With PBEsol, we obtain for the Ba-Hg compound BaHg (space group Pm-3m, no. 221) a unit cell dimension a of 4.090 angstrom. In experiments on it, a = 4.125 Å (CsCl type).
With r²SCAN, we obtain for P6_3mc AlN ((0001) film, +2% epitaxial strain) (remark: not checked against measurements) a longitudinal bulk acoustic wave velocity along the c axis, open circuit of 10.72 km/s.
With LDA, we obtain for a stack of α-In2Se3 (fourfold side up), α-In2Se3 (fourfold side down) and α-In2Se3 (fourfold side down) (bottom to top) in AcBbA BcCaB CaAbC stacking (atomic planes listed from the bottom, A/B/C for anions and a/b/c for cations) (remark: not checked against measurements; rough, as the gap is nearly or fully closed; the LDA lacks long-range dispersion) an interlayer binding energy per unit area per interface of 11.18 meV/Å^2.
With RPBE-D3//r2SCAN+rVV10, we obtain for NH3/a-Al2O3, clean amorphous surface (adsorbed without dissociation, 0.90/nm²) (remark: not checked against measurements; one small patch, and a learned potential made the glass) an E_slab+ads − E_slab − E_ads,free of -1.41 eV.
With PBE0-D3(BJ), we obtain for the gas-phase reaction S(NEt2)2 → SH(NEt2) + EtN=CHMe (remark: not checked against measurements) a heat of reaction at 298 K (ΔH, negative if exothermic) of 44.7 kJ mol⁻¹ and a reaction entropy ΔSr (298 K, 1 bar) of 189 J/(mol K).
With PBEsol (partly with r2SCAN force constants) + T-matrix, we obtain for Gd at the C position in 3C-silicon carbide (space group F-43m, no. 216) (charge state +3, Gd relaxed off-center) (remark: not checked against measurements; the defect's scattering is probably a little low; a weak resonance can come from the cell's size; from a small supercell, whose images affect the defect strongly) a resonance frequency for phonon scattering of 2.5 THz.
With HSE06 ΔSCF on r2SCAN geometries, we obtain for an O atom (of a hydroxyl; neighbours Ga at 1.92 Å (which has 5 O), Ga at 1.99 Å (6 O); H at 0.972 Å; 0.97 Å from the defect) at interstitial H (charge -1; as a hydroxyl; nearest metals Ga at 2.3 Å, Ga at 2.5 Å, Ga at 2.6 Å, Ga at 2.9 Å and Ga at 3.2 Å) in amorphous Ga2O3 (remark: a learned potential made the glass; metals trap two of the electrons, and in HSE06 such forms are almost never as stable as charge +1; includes a lasting rearrangement of the glass; without the cell's charged background, about 0.2 eV higher per unit of positive charge) a ΔBE(O 1s) relative to the O mean in the defect-free film of 0.98 eV.
With PBEsol ΔSCF on r2SCAN+rVV10 geometries, we obtain for an S atom (bonded to H and C, and to Cu of the surface) of intact adsorbed BuSH on bare Cu(111) (coverage 1.14 per nm²) (remark: its lab check passed, but had no case like this) a S 2p3/2 core-level binding energy relative to EF (calibrated against one experimental peak) of 163.56 eV.
Calculations on an inhibitor layer of butylphosphonic acid (bound by BuPO3H2 + OH* → PC4H10O3* + H2O) on amorphous HfO2 with 6.7 OH/nm² (surface cell area 1.19 nm²) with HSE06-D3(BJ)//r2SCAN+rVV10 (remark: r2SCAN+rVV10 missed its lab check on layers' densities and losses; one patch of a glass that a learned potential made; sensitive to the site; some protons have moved) yield a saturation uptake per unit area, until sites run out or further molecules gain over 1.2 eV less than the first of 4.2 molecules per nm².
With ωB97M-V//ωB97X-D3(BJ), we obtain for the gas-phase dissociation LaCl2(OMe)⁺ → LaCl(OMe)⁺ + Cl (remark: not checked against measurements) a dissociation energy D_0 of 1.25 eV.
Calculations on the gas-phase ion-pair formation e⁻ + GaMe2(GeH3) → GaMe(GeH3)⁺ + CH3⁻ + e⁻ with B2GP-PLYP-D3(BJ)//ωB97X-D3(BJ) (remark: not checked against measurements) yield a thermodynamic threshold energy at 0 K of 9.12 eV.
Calculations on gaseous IrO4 (name: iridium tetroxide) with ωB97M-V//ωB97X-D3(BJ) (remark: not checked against measurements; unsure, as CCSD(T) disagrees; the double hybrid and the other functionals disagree) yield a first vertical ionization energy of 10.61 eV.
With r2SCAN+rVV10, we obtain for the etch step (*Si)SiH(OH)2 + HCl(g) → *SiH + SiHCl(OH)2(g) (HCl breaking the last Si-Si back bond) on H-terminated Si(111) (one H per surface Si atom) (cell area 1.15 nm²) an out-of-plane dipole change per cell at the transition state (relative to the surface before reaction, positive outwards) of -0.38 e Å, a Hirshfeld charge at the saddle point on the Cl atom taking part in the reaction of -0.20 e, a Hirshfeld charge at the saddle point on the H atom taking part in the reaction of -0.02 e and an outward dipole difference per cell, μ_final − μ_initial, between the surfaces after and before the step, with any gaseous product desorbed of -0.11 e Å.
With r2SCAN+rVV10 on rescaled rev-vdW-DF2 geometries, we obtain for C diffusion into the Rh(110) surface (1.6 C atoms/nm², from the lowest-energy site within 2.15 Å below the surface to the lowest-energy site at a depth of 2.15–4.3 Å) an overall energy barrier without zero-point correction of 2.00 eV.
Calculations on polar orthorhombic (Pca21) Hf0.5Zr0.5O2 with Y on 6.25% of the cation sites and F on 3.12% of the anion sites (stress-free, one quasi-random Hf15Zr15Y2O62F2 cell, single domain, axis 1 the long one and 3 along the polarization as counted from fluorite) with PBEsol (remark: not checked against measurements) yield a second-order elastic constant C44 of 84 GPa, a second-order elastic constant C55 of 84 GPa and a second-order elastic constant C66 of 119 GPa.
Calculations on the reaction Si-O + HCl → Si-Cl + H-O of one molecule with one Si-O bond in amorphous Si-O-C network in which 9% of the atoms are C and none are H (model stoichiometry Si42C10O64) (one bond chosen as representative, 1.67 Å long, coordination 3 O + 1 C at the attacked Si and 2 Si at the leaving O, angle at that O 131°) with r2SCAN on r2SCAN+rVV10 geometries (remark: not checked against measurements; the glass is a bond-switching model) yield an encounter complex energy relative to the infinitely separated molecule and glass of -0.31 eV.
With HSE06, we obtain for a single F-for-O substitution in an amorphous oxide with cation composition In:Ga:Zn = 10:1:1 (mean over 3 sites with 3 In around the replaced O) (remark: a learned potential made the glass; not checked against measurements) a ΔE_rxn of O vacancy filling (½F2 reference, charge +2 → +1, EF = EC, negative when favored) of -4.30 eV.
Calculations on an In atom (neighbours O at 2.04, 2.08, 2.08 and 2.14 Å; nearest metal In at 3.24 Å; 4.4 Å from the defect) at an O vacancy (charge +1; the missing O was bonded to 1 In, 1 Ga and 2 Zn; nearest metals In at 1.8 Å, Zn at 2.2 Å, Zn at 2.6 Å, Ga at 3.0 Å and Ga at 3.6 Å) in In-Ga-Zn oxide (amorphous, 3:1:2 metal atomic ratio) with HSE06 on r2SCAN geometries (remark: a learned potential made the glass; this form is never the stable one in HSE06) yield a s-like net spin within the atom's PAW radius of 0.003 electrons, an on-site p spin magnetisation within the PAW radius of 0.001 electrons and a d spin density integrated over the atom's PAW sphere of 0.000 electrons.
Calculations on the (413) TB in C11b MoSi2 with r²SCAN yield a distance from the centre of the largest interstitial void to the nearest atomic nucleus of 2.11 angstrom.
Calculations on the band of the Si-O stretch of O bonded to Hf and Si (mixed with the Hf-O stretch of O bonded to Hf and Si; motion of the slab's own bonds; one mode per cell) at the reacting site after the step O-Hf(C5H5)(NMe2)2* → O-HfH(C5H5)(NMe2)* + MeN=CH2 (earlier: HfCp(NMe2)3 binds at O-H and loses NMe2 as HNMe2) on hydroxylated (101) face of α-cristobalite SiO2 with 4.9 OH nm⁻² present as single silanols (1.6 nm² surface cell) with rev-vdW-DF2 (remark: the product may have lower forms) yield an average length of the stretching bonds of 1.619 angstrom.
With B2GP-PLYP-D3(BJ)//ωB97X-D3(BJ), we obtain for the gas-phase dissociation BMe(NH2)2 → B(NH2)2 + CH3 (remark: not checked against measurements) a ΔE_diss(0 K) of 4.38 eV.
With detailed balance with unit sticking on r2SCAN+rVV10//rev-vdW-DF2, we obtain for Nb(N(CH3)2)5 adsorbed on Si-terminated NbSi2(10-12) (remark: the same calculation in rev-vdW-DF2 missed its lab check on binding energies) a desorption rate constant at 200 °C, log10(k/s⁻¹) of 8.4, a desorption rate constant at 300 °C, log10(k/s⁻¹) of 10.1 and a desorption rate constant at 400 °C, log10(k/s⁻¹) of 11.3.
With HISS, we obtain for interstitial carbon close to the interface of SiO2 with the (11-20) face of 4H-SiC (in amorphous SiO2, 0.9 Å from interface 1, coordinated by 1 C and 2 Si in charge state +2 and by 1 C and 2 Si in charge state -2) (remark: one site in one model; includes a wider rearrangement of the stack; the defect moves or rebonds away from this site; not converged with the cell's size; the same calculation in HSE06 missed its lab check) a defect level (-1/-2) above EV of 4H-SiC of 3.42 eV.
With DD-RSH-CAM, we obtain for As at the O position in MgO (magnesium oxide) (space group Fm-3m, no. 225) (remark: an unsure finite-size correction; the host's gap may be too wide; this method missed its lab check) a (3+/5+) thermodynamic transition level above the valence band edge of 2.41 eV and a (3+/5+) thermodynamic transition level below the conduction band edge of 6.11 eV.